DFT-r2SCAN run on AgCu2PSe4 (No. 121), temperature: 600, carriers: holes, doping: 19 finished: AMSET p-type PF_best/PF_worst at 600 K and the optimal doping for the best axis = 1.3, peak p-type ZT at 600 K with an assumed lattice thermal conductivity = 1.04, DP constant for holes = 2.6 eV, ion-clamped dielectric constant passed to AMSET = 11.5, zero-frequency dielectric constant ε(0) given to AMSET = 13.3, effective polar phonon frequency in energy units = 21 meV
DFT-r2SCAN run on CuAgP4 (P21), temperature: 600, carriers: holes, doping: 19 finished: AMSET p-type PF_best/PF_worst at 600 K and the optimal doping for the best axis = 1.7, peak p-type ZT at 600 K with an assumed lattice thermal conductivity = 2.56, DP constant for holes = 2.7 eV, ion-clamped dielectric constant passed to AMSET = 13.7, zero-frequency dielectric constant ε(0) given to AMSET = 14.3, effective polar phonon frequency in energy units = 15 meV
DFT-r2SCAN run on Ca6Sn2NF (Fm-3m), temperature: 600, carriers: holes, doping: 19 finished: AMSET p-type PF_best/PF_worst at 600 K and the optimal doping for the best axis = 1.0, peak p-type ZT at 600 K with an assumed lattice thermal conductivity = 0.53, DP constant for holes = 3.9 eV, ion-clamped dielectric constant passed to AMSET = 14.4, zero-frequency dielectric constant ε(0) given to AMSET = 28.5
DFT-r2SCAN run on tetragonal Cu2S, temperature: 600, carriers: holes, doping: 19 finished: AMSET p-type PF_best/PF_worst at 600 K and the optimal doping for the best axis = 5.1, peak p-type ZT at 600 K with an assumed lattice thermal conductivity = 1.03, DP constant for holes = 2.6 eV, ion-clamped dielectric constant passed to AMSET = 11.7, zero-frequency dielectric constant ε(0) given to AMSET = 14.3, effective polar phonon frequency in energy units = 26 meV